First-principles data

We ran HSE on a Siᵢ center in 4H-silicon carbide [P6₃mc, hexagonal] (4H polytype, charge +1, spin 1/2, about C1 symmetry, nucleus: Si with 4 C at 1.87 to 1.89 Å, 2.93 Å from the atom with the most spin) (remark: this charge is never the stable one; probably depends on the cell's size; sensitive to the k-mesh; rough, as it's sensitive to the k-mesh; the isotropic part lacks core polarization) and found that its ²⁹Si a_iso is -41.6 MHz and its ²⁹Si anisotropic HFCC A_aniso (A∥ = A_iso + 2A_aniso) is -1.20 MHz.
When the etch step (*Si)3SiCl + NH3(g) → (*Si)3Si(NH2) + HCl(g) (NH3 replacing Cl) on Cl-terminated Si(111) (one Cl per surface Si atom) (1.15 nm² cell) is calculated with r2SCAN+rVV10 (remark: its k-points omit Γ, so the gap may be too wide), the HOMO level of the slab before the etch step (E_vac = 0) is -6.03 eV, the E_LUMO − E_vac of the slab before reaction is -4.71 eV, the vacuum-referenced energy of the slab's highest occupied state after reaction and desorption of any volatile product is -5.76 eV and the vacuum-aligned lowest unoccupied level of the product slab, free of gaseous products is -4.46 eV.
When a single interstitial Y atom in a-WSi₂ (relaxed from the largest voids, mean over sites) is calculated with r²SCAN (remark: a learned potential made the glass), the Q_B(Y), relaxed site is 1.57 e, the volume assigned to yttrium at rest by Bader partitioning of the charge density is 13.8 Å^3, the magnetic moment of Y at rest (not at a saddle point) is 0 μ_B and the relaxed NN distance around Y is 2.74 Å.
When one impact of a neutral 25 eV Ar atom on rearranged form of bare β-Si3N4(0001) (incident along the normal, on a line that passes 0.67 Å from N 0.5 Å below the top and 1.64 Å from Si 0.9 Å below the top, slab at 0 K, depths below the host's highest atom, negative above it) is calculated with r2SCAN molecular dynamics (remark: one trajectory, not a mean), the potential energy change at 1.2 fs is 0.00 eV, the potential energy change at 7.1 fs is 0.23 eV, the potential energy change at 13.1 fs is 2.04 eV, the potential energy change at 19.7 fs is 7.82 eV, the potential energy change at 21.2 fs is 8.88 eV and the potential energy change at 29.4 fs is 10.08 eV.
We ran r2SCAN ΔSCF on the O atom (of those within 4 Å) whose 1s level changes most at interstitial H (charge -1) in a-InGaZnO₄ at a low density of 5.53 g/cm³ (remark: not checked against measurements; a learned potential made the glass; some sites include a lasting rearrangement of the glass; most sites probably have a lower form) and found that its 1σ width of the O 1s core-level shift (CLS) distribution for 32 sites is 0.33 eV.
When a C atom (in CH3; bonded to 3 H, and to 3 Co of the surface; one of 3 alike) of the adsorbed product of the step AlMe* → Al* + Me* (earlier: AlMe3 monomer dissociates at its bond to Me, then the fragment gives Me to the face) on bare Co(0001) (coverage 1.19 per nm²) is calculated with r2SCAN on r2SCAN+rVV10 geometries (remark: the product may have lower forms), the ground-state Bader charge of C is -0.50 e, the final-state partial charge on C from Bader analysis, including the charge of the core hole is -1.22 e and the Bader electron gain ΔN of the adsorbate in response to core ionization (overestimates the transferred charge) is 0.71.
When an O atom (bonded to 3 Ga; 3.56 Å from the defect) at interstitial H (charge -1; as H on metal; nearest metals Ga at 1.7 Å, Ga at 1.9 Å, Ga at 2.7 Å, Ga at 3.3 Å and Ga at 3.4 Å) in amorphous gallium-zinc oxide (5:1 Ga:Zn) is calculated with r²SCAN (remark: not checked against measurements; a learned potential made the glass; usually not the lowest form at this charge; without the cell's charged background, about 0.2 eV higher per unit of positive charge; with the core hole its sign may differ), the initial-state contribution to the O 1s binding energy shift from the average over O atoms in the defect-free film is -0.04 eV and the initial-state O 1s core-level binding energy shift relative to the same atom in the defect-free structure is -0.11 eV.
When a Sᵢ center in dimolybdenum carbide [Pbcn, orthorhombic] (most stable site, S takes a site of C and pushes that atom out, S next to 6 Mo, host C displaced off the lattice sites) is calculated with r²SCAN (remark: rough, from a coarse k-mesh), the trace of the relaxation volume tensor is 15.2 Å^3.
When Ni on C's site in C [Fd-3m] (charge +1, spin 1/2, about C2v symmetry, nucleus: Ni with 4 C at 1.75 to 1.78 Å, part of the defect and with the most spin) is calculated with r2SCAN on HSE06 geometries (remark: transition-metal guests' couplings missed their lab check; the orbital term is left out, and may be large), the ⁶¹Ni anisotropic hyperfine coupling (A_∥ − A_iso)/2 is -45.2 MHz.
When a single molybdenum adatom at an A-type step, with its square microfacet, on Re(0001) is calculated with transition-state theory on RPBE with r2SCAN+rVV10's prefactor (remark: the same calculation in r2SCAN+rVV10 missed its lab check on barriers), the jump rate per path parallel to the step at its foot, 25 °C is 0.71 s⁻¹, the jump rate per path parallel to the step at its foot, 100 °C is 250 s⁻¹, the jump rate per path parallel to the step at its foot, 250 °C is 190000 s⁻¹ and the jump rate per path parallel to the step at its foot, 400 °C is 7.7e+06 s⁻¹.
We ran rev-vdW-DF2 on the reaction CH2C(CH2)N* → CH2C(CH)N* + H* on Al/Cu-terminated η2-CuAl(001) (axes b < c < a) (remark: this method missed its lab check) and found that its energy barrier for the surface reaction from the adsorbed initial state is 2.01 eV.
We ran LC-ωPBE-D3(BJ)/SMD//B3LYP-D4 on the aqueous cleavage of the Sn-O bond of Sn(OH)3-OSn(OH)2CH3 (a cluster model of a tin-oxo resist) by acid hydrolysis with H3O⁺ (3 further explicit waters, etchant at 1 mol/L, hydrolysis) (remark: this method missed its lab check; includes the metal's uptake of water; the metal may hold too few waters; forms with a further bridge, which can be much lower, were left out) and found that its relative Gibbs energy of the pre-reactive complex (25 °C, separated reactants as zero) is -57.2 kJ/mol, its free energy change from the separate reactants to the Sn-O bond-breaking transition state at 25 °C is -26.9 kJ/mol and its G(product complex) − G(separated reactants) at 25 °C is -49.4 kJ/mol.